DFT results

crystal, symmetry, case, functional, remark, defect formation energy [eV]
Mg2CoAl3, P63/mmc, "neutral Mg-on-Co antisite, 36-atom cell, from the pure elements", r2SCAN+rVV10, -, 1.22
La2Ir2Cu, C2/m, "neutral Cu-on-Ir antisite, 30-atom cell, from the pure elements", HSE06, doubtful: it includes the strain energy of another functional's geometry, 0.99
Ti2Pt2Se7Te, #6, "neutral Va_Se defect (site 6 of 7), relative to the pure elements, supercell of 24 atoms", optB88-vdW, doubtful: it includes the strain energy of another functional's geometry, 1.56
AuAgCu2, Pmmm, "neutral Ag-on-Cu antisite, 32-atom cell, from the pure elements", PBEsol, -, 0.14
Pb5CdS3Se3, #25, "neutral Li_i defect, relative to the pure elements, supercell of 24 atoms", LDA, doubtful: it includes the strain energy of another functional's geometry, -0.68
Al5Ge, #65, "neutral Ge_Al defect (site 1 of 3), 36-atom simulation cell, Al-rich chemical potentials", r2SCAN, -, -0.06
Au2Cu4Sn5Bi, P3m1, "neutral Cu vacancy (next to 3 Bi, 2 Cu and 3 Sn), 36-atom cell, from the pure elements", r2SCAN, -, 0.14
HfTi2SiO8, #10, "neutral Va_O defect (next to 2 Hf and 1 Ti), relative to the pure elements, supercell of 48 atoms", PBEsol, doubtful, 5.92
Cd3Hg4ZnTe8, #6, "neutral Va_Te defect (site 6 of 8), relative to the pure elements, supercell of 32 atoms", r2SCAN+D4, -, 1.91
Rh6In3B2Sn2, #189, "neutral In_Sn defect, relative to the pure elements, supercell of 26 atoms", MS-B86bl, doubtful: it includes the strain energy of another functional's geometry, 0.46
ZrFe2Si, Fm-3m, "neutral Fe-on-Si antisite, 32-atom cell, from the pure elements", MACE-MPA-0 (machine-learned potential), -, 1.87
LaTa2Ir2, I4/mmm, "neutral La vacancy, 25-atom cell, from the pure elements", optB88-vdW, doubtful: it includes the strain energy of another functional's geometry, 4.04
Y2TiNbSi2, P-4m2, "neutral Ti vacancy, 24-atom cell, from the pure elements", PET-OMat-S (machine-learned potential), -, 2.61
Hf3SnSe8, P2/m, "neutral Sn-on-Se antisite (site 2 of 3), 24-atom cell, from the pure elements", N12, doubtful: it includes the strain energy of another functional's geometry, 0.92
RbEuO2, R-3m, "neutral Eu interstitial, 28-atom cell, from the pure elements", PBEsol, -, 0.06
Ba3Mg2Zn, #123, "neutral Zn_i defect, relative to the pure elements, supercell of 24 atoms", r2SCAN, doubtful, 0.31
FePd2Cu, #123, "neutral O_i defect, relative to the pure elements, supercell of 32 atoms", HSE06, doubtful: it includes the strain energy of another functional's geometry, 1.21
In2Ga2PSb3, #38, "neutral Sb_P defect, relative to the pure elements, supercell of 32 atoms", optB88-vdW, doubtful: it includes the strain energy of another functional's geometry, 0.16
In5Ga2P5As2, Imm2, "neutral Ga vacancy (next to 4 P), 28-atom cell, from the pure elements", r2SCAN, -, 4.64
Ba3Ti2PbO9, #38, "neutral Pb_Ba defect (site 1 of 2), relative to the pure elements, supercell of 30 atoms", MACE-MPA-0 (machine-learned potential), -, 3.81
B7P4AsSb2, Cm, "neutral B vacancy (site 5 of 7), 28-atom cell, from the pure elements", PBEsol, doubtful, 1.59
In2Al5As7, #8, "neutral In_As defect (site 7 of 7), relative to the pure elements, supercell of 42 atoms", r2SCAN+D4, -, 3.59
Y6Ge2BiTe3, C2/m, "neutral Y vacancy (next to 3 Ge and 3 Te), 36-atom cell, from the pure elements", PET-MAD-S 1.6 (machine-learned potential), -, 4.17
La8As3PS4, #166, "neutral H_i defect, relative to the pure elements, supercell of 32 atoms", PBEsol, -, 0.14
MgNi2Al, #225, "neutral Ni_Al defect, relative to the pure elements, supercell of 32 atoms", r2SCAN-L, doubtful: it includes the strain energy of another functional's geometry, 1.58
Mg3Sn5O8, #6, "neutral Va_Sn defect (site 5 of 5), relative to the pure elements, supercell of 32 atoms", rVV10, -, 2.19
Hf2ZrNbS8, Pm, "neutral S vacancy (site 1 of 8), 24-atom cell, from the pure elements", PET-OMAD-S (machine-learned potential), doubtful: it includes the strain energy of another functional's geometry, 2.78
AuCu3, #139, "neutral Va_Cu defect (site 1 of 2), 32-atom simulation cell, Cu-rich chemical potentials", r2SCAN+SOC, -, 0.86
SnPtO4, #10, "neutral Sn_Pt defect, relative to the pure elements, supercell of 24 atoms", SevenNet-0 (machine-learned potential), doubtful, -3.84
In2Al2N3P, #6, "neutral P_i defect, relative to the pure elements, supercell of 32 atoms", r2SCAN+SOC, doubtful: it includes the strain energy of another functional's geometry, 2.88
La2Rh2Au, Cmmm, "neutral Au vacancy, 25-atom cell, from the pure elements", r2SCAN+D3(BJ), -, 2.16
ScInAlN3, #156, "neutral Sc_In defect (site 1 of 2), relative to the pure elements, supercell of 36 atoms", SevenNet-0 (machine-learned potential), -, -3.66